Computed values

Calculations on a (010) film of CoFe (about 12 Å thick ({110} on the underlying cubic axes), with W for the outermost Fe) with DFT (PBE) yield a density of states within about 0.2 eV of the Fermi level of 1.168 states/eV per atom, a spin polarisation near the Fermi level of -41.23 % and a largest spin moment on one atom of 2.607 μB.

Calculations on ordered NiGe0.5Si0.5(010) surface (P2_1/m) (5.1-Å-thick slab) with DFT (PBEsol) (remark: doubtful: the k-mesh, or the interpolation on it, may be too coarse) yield a density of states within about 0.2 eV of the Fermi level of 0.462 states/eV per atom.

Calculations on Si2CGe(11-20) surface (P3m1) (8.7-Å-thick slab) with PBEsol+D3(BJ) (remark: doubtful) yield a density of states within about 0.2 eV of the Fermi level of 0.141 states/eV per atom.

With DFT (PBE), we obtain for B1 indium mononitride (remark: doubtful) a density of states within about 0.2 eV of the Fermi level of 0.017 states/eV per atom.

Calculations on RuIr5(010) surface (C2/m) (8.1-Å-thick slab) with DFT (r2SCAN) (remark: doubtful) yield a density of states within about 0.2 eV of the Fermi level of 1.099 states/eV per atom.

Calculations on Ag2In(11-20) surface (R-3m) (4.7-Å-thick slab) with DFT (PBE) yield a density of states within about 0.2 eV of the Fermi level of 0.522 states/eV per atom.

With DFT (PBEsol), we obtain for Al2Cu(001) surface (Immm) (12.4-Å-thick slab) a density of states within about 0.2 eV of the Fermi level of 0.318 states/eV per atom.

With vdW-DF, we obtain for AuAg (R-3m) a density of states within about 0.2 eV of the Fermi level of 0.283 states/eV per atom and a mean Fermi velocity of 13.74 10⁵ m/s.

With DFT (PBEsol), we obtain for Fe3Co2Ni(110) surface (P4/mmm) (8.0-Å-thick slab) a density of states within about 0.2 eV of the Fermi level of 0.723 states/eV per atom, a spin polarisation near the Fermi level of -57.03 % and a largest spin moment on one atom of 2.893 μB.

Calculations on the (010) surface of HfTiMo2C4 (C2/m) (7.8 Å film) with DFT (PBE) yield a density of states within about 0.2 eV of the Fermi level of 0.583 states/eV per atom.

With DFT (LDA), we obtain for the (010) surface of CoNiB2 (Amm2) (4.4 Å film) a density of states within about 0.2 eV of the Fermi level of 0.664 states/eV per atom.

Calculations on Ti4HgPbC2(11-20) surface (P-6m2) (7.8-Å-thick slab) with DFT (r2SCAN) yield a density of states within about 0.2 eV of the Fermi level of 0.737 states/eV per atom.

With DFT (PBE), we obtain for a (110) slab of molybdenum tetraboride (MoB4) (Immm) (10.2-Å-thick slab) a density of states within about 0.2 eV of the Fermi level of 0.247 states/eV per atom.

With revPBE, we obtain for palladium (Pd) (Fm-3m) a density of states within about 0.2 eV of the Fermi level of 2.131 states/eV per atom and a mean Fermi velocity of 2.865 10⁵ m/s.

Calculations on monoclinic cobalt monogermanide(100) surface (C2/m) (16.9-Å-thick slab) with DFT (r2SCAN) yield a density of states within about 0.2 eV of the Fermi level of 0.569 states/eV per atom.

With PBE+D3(BJ), we obtain for a free-standing 2D crystal of ordered Zr0.5Ti0.5Te2 (P2/m) (2 ML) (remark: doubtful: the k-mesh, or the interpolation on it, may be too coarse) a density of states within about 0.2 eV of the Fermi level of 0.340 states/eV per atom.

Calculations on WMoC(11-20) surface (P3m1) (4.5-Å-thick slab) with vdW-DF yield a density of states within about 0.2 eV of the Fermi level of 0.892 states/eV per atom.

Calculations on ordered PtGe0.5Si0.5(100) surface (Pmn2_1) (3.7-Å-thick slab) with optB88-vdW yield a density of states within about 0.2 eV of the Fermi level of 0.487 states/eV per atom.

With DFT (r2SCAN), we obtain for a slab cut parallel to the (10-10) plane of manganese monoantimonide (MnSb) (approximately 10 Å thick) a density of states within about 0.2 eV of the Fermi level of 0.393 states/eV per atom, a spin polarisation near the Fermi level of -11.80 % and a largest spin moment on one atom of 3.714 μB.

Calculations on a slab cut parallel to the (10-10) plane of AuCdSn2 (thickness t ≈ 12 Å (ordered-cell indices), Ge substitution at the outermost Sn sites) with DFT (PBEsol) (remark: doubtful) yield a density of states within about 0.2 eV of the Fermi level of 0.374 states/eV per atom.

With DFT (PBE), we obtain for WMoGe2Si2(010) surface (Cmmm) (4.0-Å-thick slab) a density of states within about 0.2 eV of the Fermi level of 1.128 states/eV per atom.

With DFT (PBE), we obtain for a slab cut parallel to the (111) plane of elemental ruthenium (Ru) (approximately 11 Å thick) a density of states within about 0.2 eV of the Fermi level of 1.274 states/eV per atom.

With rev-vdW-DF2, we obtain for the (11-20) surface of Nb2CP (P63/mmc) (8.2 Å film) a density of states within about 0.2 eV of the Fermi level of 0.628 states/eV per atom.

With DFT (LDA), we obtain for ordered Mg0.75Cd0.25(111) surface (Pm-3m) (10.0-Å-thick slab) a density of states within about 0.2 eV of the Fermi level of 0.462 states/eV per atom.

With DFT (PBE), we obtain for MgScGe2(010) surface (Amm2) (4.0-Å-thick slab) a density of states within about 0.2 eV of the Fermi level of 0.784 states/eV per atom.

With rev-vdW-DF2, we obtain for MoReS4 (Pm) a density of states within about 0.2 eV of the Fermi level of 0.489 states/eV per atom.

Calculations on MoSi3C4(11-20) surface (P3m1) (7.7-Å-thick slab) with r2SCAN+rVV10 yield a density of states within about 0.2 eV of the Fermi level of 0.231 states/eV per atom.

With DFT (PBE), we obtain for C40 tantalum digermanide a density of states within about 0.2 eV of the Fermi level of 0.366 states/eV per atom.

Calculations on a slab cut parallel to the (001) plane of Ru2Al3 (thickness of about 14 Å, with substitution of the outermost Al by Co) with DFT (PBEsol) yield a density of states within about 0.2 eV of the Fermi level of 0.764 states/eV per atom, a spin polarisation near the Fermi level of -42.35 % and a largest spin moment on one atom of 1.781 μB.

With DFT (LDA), we obtain for a sheet of BiCrS2Br2 (Pmm2) (1 layer) a density of states within about 0.2 eV of the Fermi level of 0.264 states/eV per atom, a spin polarisation near the Fermi level of 99.99 % and a largest spin moment on one atom of 3.333 μB.

With DFT (r2SCAN), we obtain for the (110) surface of Mn2FeNi (P4/mmm) (8.0 Å film) a density of states within about 0.2 eV of the Fermi level of 0.694 states/eV per atom, a spin polarisation near the Fermi level of -37.07 % and a largest spin moment on one atom of 3.797 μB.

Calculations on B19 WIr with DFT (r2SCAN) yield a density of states within about 0.2 eV of the Fermi level of 0.596 states/eV per atom and a mean Fermi velocity of 5.634 10⁵ m/s.